First-principles data

According to SevenNet-l3i5 (machine-learned potential), tetragonal barium lead tin oxide (Ba2PbSnO6) [P4/mmm, tetragonal] (+0.5% biaxial strain in the (001) plane) has an energy difference ΔE with respect to the unstrained lattice of 0.597 meV per atom and an average in-plane stress (tensile positive) of 1.213 GPa.
At the r2SCAN meta-GGA level, tetragonal HfTiO4 (hafnium titanate) [I-4m2, tetragonal] (+1.6% biaxial strain in the (001) plane) shows an energy difference ΔE with respect to the unstrained lattice of 5.906 meV per atom and an average in-plane stress (tensile positive) of 4.728 GPa.
At the DFT (PBEsol) level, rhombohedral SnSiC2 [R3m, rhombohedral] shows a lattice constant a of 3.322 Å, a unit-cell edge length c of 16.38 Å, a density ρ of 5.434 g/cm³ and a mean nearest-neighbor separation of 1.950 Å.
At the DFT-LDA level, Si5C4Ge [P3m1] (at 16 GPa) (remark: doubtful: the cell's symmetry or starting geometry may have kept it from a lower structure) shows a density of states within about 0.2 eV of the Fermi energy of 0.161 states/eV per atom.
At the r2SCAN meta-GGA level, tetragonal Au-Ga compound AuGa2 [P4/mmm, tetragonal] shows a density of states within about 0.2 eV of the Fermi energy of 0.322 states/eV per atom.
According to PBE0@PBE, monoclinic PbGeI4 [C2/m, monoclinic] has a calculated smallest valence-to-conduction band gap at the same k-point of 2.926 eV.
At the PET-OMAD-S (machine-learned potential) level, rhombohedral Cd5SSe2Te2 [R3m, rhombohedral] shows a c44 of 12.85 GPa, a Poisson's ratio (Hill) of 0.356, a longitudinal wave velocity of the polycrystalline aggregate of 3.443 km s⁻¹, a transverse elastic wave velocity in the polycrystal of 1.627 km s⁻¹ and a Debye temperature ΘD from the average sound velocity of 175.9 K.
At the DFT (PBEsol) level, chalcopyrite SnBeAs2 [I-42d, tetragonal] (+0.5% uniaxial strain along [110]) shows an energy difference ΔE with respect to the unstrained lattice of 0.194 meV per atom and an applied uniaxial stress (σ > 0 for tension) of 0.566 GPa.